First-principles data

Formula, Space group, Case, Functional, Remark, Result
delafossite LaCuO2, R-3m, "W(Cu) center, site fraction 1/8", mBEEF, -, net spin magnetization integrated over the cell 1 Bohr magnetons
stannite Cu2ZnGeSe4, I-42m, "Co(Ge) center, site fraction 1/4", DFT-PBEsol, "doubtful: the moment doesn't fit the electron count, so bands are partly filled on this k-mesh", net spin magnetization integrated over the cell 2.111 Bohr magnetons; largest local spin magnetic moment μ_spin 1.591 Bohr magnetons
ordered Mg0.5Zn0.5S0.5Se0.5, Cm, "Li(Zn) center (site 1 of 3), site fraction 1/9", hybrid DFT (HSE06), doubtful, net spin magnetization integrated over the cell 0.254 Bohr magnetons; largest local spin magnetic moment μ_spin 0.038 Bohr magnetons
CsFeCl4, Pnma, "neutral Li interstitial, 24-atom cell", DFT-PBEsol, -, net spin magnetization integrated over the cell 19 Bohr magnetons; largest local spin magnetic moment μ_spin 3.651 Bohr magnetons
Al2V2O7, C2/c, "neutral v(V) center, 44-atom host supercell", DFT (r2SCAN), -, net spin magnetization integrated over the cell 3 Bohr magnetons; largest local spin magnetic moment μ_spin 0.897 Bohr magnetons
Lu2GeSiO7, Cm, "neutral H(i) center, 33-atom host supercell", PBEsol+D3(BJ), -, net spin magnetization integrated over the cell 1 Bohr magnetons; largest local spin magnetic moment μ_spin 0.327 Bohr magnetons
In7P4As2Sb, Cm, "neutral In(P) center (site 4 of 4), 42-atom host supercell", DFT-PBEsol, "doubtful: the moment doesn't fit the electron count, so bands are partly filled on this k-mesh", net spin magnetization integrated over the cell 1.096 Bohr magnetons; largest local spin magnetic moment μ_spin 0.119 Bohr magnetons
Ba3Ru2NiO9, P-3m1, "neutral Ni(Ru) center, 30-atom host supercell", DFT (r2SCAN), not the ground state, net spin magnetization integrated over the cell 12 Bohr magnetons; largest local spin magnetic moment μ_spin 1.706 Bohr magnetons
CuTa2O6, P-1, "Hf substituting for Ta, 1 in 8", r²SCAN+rVV10, not the ground state, net spin magnetization integrated over the cell 3 Bohr magnetons; largest local spin magnetic moment μ_spin 0.687 Bohr magnetons
NaAgV2O4F4, P2/c, "neutral v(Ag) center, 48-atom host supercell", DFT (r2SCAN), -, net spin magnetization integrated over the cell 1 Bohr magnetons; largest local spin magnetic moment μ_spin 0.244 Bohr magnetons
K2MgC2O6, R-3m, "Ag(Mg) center, site fraction 1/4", SOGGA, "doubtful: the moment doesn't fit the electron count, so bands are partly filled on this k-mesh", net spin magnetization integrated over the cell 0.775 Bohr magnetons; largest local spin magnetic moment μ_spin 0.275 Bohr magnetons
scheelite-type SrMoO4, -, "Sc(Sr) center, site fraction 1/4", DFT (LDA), doubtful, net spin magnetization integrated over the cell 0.361 Bohr magnetons; largest local spin magnetic moment μ_spin 0.102 Bohr magnetons
24R-SiC, R3m, "Cl substituting for C (site 3 of 8), 3.12% Cl", DFT (r2SCAN), doubtful, net spin magnetization integrated over the cell 0.385 Bohr magnetons; largest local spin magnetic moment μ_spin 0.026 Bohr magnetons
rutile GeO2, -, "Nb(Ge) center, site fraction 1/16", DFT-PBEsol, -, net spin magnetization integrated over the cell 0.926 Bohr magnetons; largest local spin magnetic moment μ_spin 0.453 Bohr magnetons
ilmenite-type CaSnO3, -, "Mo(Sn) center, site fraction 1/6", MS1, -, net spin magnetization integrated over the cell 2 Bohr magnetons; largest local spin magnetic moment μ_spin 1.637 Bohr magnetons
scheelite-type YVO4, I41/a, "Gd(Y) center, site fraction 1/4", DFT (r2SCAN), -, net spin magnetization integrated over the cell 7 Bohr magnetons; largest local spin magnetic moment μ_spin 6.939 Bohr magnetons
HfCrFeAl, F-43m, "neutral Al(Hf) center, 32-atom host supercell", DFT (r2SCAN), doubtful, net spin magnetization integrated over the cell 23 Bohr magnetons; largest local spin magnetic moment μ_spin 3.349 Bohr magnetons
2H-BaNiO3, -, "Mo(Ni) center, 12.5% Mo-doped", r²SCAN+rVV10, -, net spin magnetization integrated over the cell 2 Bohr magnetons; largest local spin magnetic moment μ_spin 0.761 Bohr magnetons
MgO2, Pa-3, "Pt substituting for Mg, 25% Pt", PBEsol+SOC, -, net spin magnetization integrated over the cell 2.03 Bohr magnetons; largest local spin magnetic moment μ_spin 0.277 Bohr magnetons; maximum magnitude of the site-projected orbital moment 0.081 Bohr magnetons
BiCrF6, R-3, "neutral Cr interstitial, 32-atom cell", AM05, -, net spin magnetization integrated over the cell 18 Bohr magnetons; largest local spin magnetic moment μ_spin 3.679 Bohr magnetons
Pb3Zr2TiO9, Cm, "Bi(Pb) center (7-fold site), site fraction 1/9", r²SCAN+rVV10, "doubtful: the moment doesn't fit the electron count, so bands are partly filled on this k-mesh", net spin magnetization integrated over the cell 0.864 Bohr magnetons; largest local spin magnetic moment μ_spin 0.280 Bohr magnetons
In2Al3PAs4, R3m, "neutral As vacancy (next to 4 In), 40-atom cell", DFT (r2SCAN), doubtful, net spin magnetization integrated over the cell 0.926 Bohr magnetons
Sc4InAl2N7, Cm, "neutral V(Sc) center (site 4 of 4), 42-atom host supercell", r²SCAN+rVV10, "doubtful: the moment doesn't fit the electron count, so bands are partly filled on this k-mesh", net spin magnetization integrated over the cell 1.172 Bohr magnetons; largest local spin magnetic moment μ_spin 0.481 Bohr magnetons
Si2CN4, Pc, "Ni(Si) center, site fraction 1/8", TASK, -, net spin magnetization integrated over the cell 3.996 Bohr magnetons; largest local spin magnetic moment μ_spin 1.931 Bohr magnetons